[r2SCAN] AuCa4N2Sn (1 1 0) surface in Amm2, no. 38, film thickness 5.7 Å: E_vac − E_CBM = 2.38 eV
[HSE06] AlCu2Pt (1 1 0) surface in F-43m, no. 216, film thickness 4.2 Å (remark: doubtful): DOS within ~0.2 eV of E_F = 0.295 states/eV per atom
[PBEsol] ZrAuAl2 in P4/mmm, neutral Al-on-Au antisite, 32-atom cell: DOS within ~0.4 eV of E_F = 0.369 states/eV per atom
[HSE06] GaInMg14 in P4/mmm, no. 123, lithium substituting for gallium, substituted fraction x = 1/4 (remark: doubtful): DOS within ~0.4 eV of E_F = 0.342 states/eV per atom
[r2SCAN] AlCo4Mn3 in I4/mmm, no. 139, neutral manganese-on-cobalt antisite, periodic cell with 32 atoms: DOS within ~0.4 eV of E_F = 0.682 states/eV per atom, electron spin polarization in an energy window around E_F = 51.46 %, net μ_spin per cell = 52.13 μB, largest local spin magnetic moment μ_spin = 3.469 μB
[vdW-DF-C09] IrNiSn4 in P4/mmm, (101) surface, 10.9 Å film (remark: doubtful: it includes the strain energy of another functional's geometry): surface energy γ = 0.95 J/m2
[AM05] Ge4PdPt2 (11-20) surface in R-3m, no. 166, film thickness 9.9 Å: electron work function = 4.50 eV
[r2SCAN] NiTeS2 in R-3m, (11-20) surface, 6.8 Å film: electron work function = 5.31 eV
[r2SCAN] OTi2Zn (0 0 1) surface in Cmcm, no. 63, film thickness 8.2 Å: electron work function = 3.68 eV
[MACE-MPA-0 (machine-learned potential)] AgCu5Ni (11-20) surface in R3m, no. 160, film thickness 3.9 Å: surface energy γ = 1.36 J/m2
[PBEsol] Cu2Hf3Rh in P4/mmm, no. 123: bulk modulus K = 156 GPa
[HSE06] BaLa2Mg3 in P4/mmm, no. 123, neutral missing lanthanum atom, 24-atom cell, chemical potentials of the pure elements (remark: doubtful: it includes the strain energy of another functional's geometry): ΔE_f = 1.82 eV